When a Ga atom (with a share of the trapped electrons; neighbours O at 1.84, 1.92 and 1.98 Å; nearest metal Ga at 2.40 Å; 1.66 Å from the defect) at an O vacancy holding one H (charge -1; as H on metal; the missing O was bonded to 3 Ga; nearest metals Ga at 1.6 Å, Ga at 1.7 Å, Ga at 2.1 Å, Ga at 3.2 Å and Ga at 3.6 Å) in non-crystalline Ga-Zn oxide of metal composition Ga:Zn = 5:1 is calculated with r²SCAN (remark: not checked against measurements; a learned potential made the glass; metals trap two of the electrons; without the cell's charged background, about 0.2 eV higher per unit of positive charge; with the core hole its sign may differ), the initial-state contribution to the Ga 1s binding energy shift from the average over Ga atoms in the defect-free film is 0.16 eV and the Ga 1s binding energy shift in the initial-state approximation, relative to the same atom without the defect is -0.09 eV.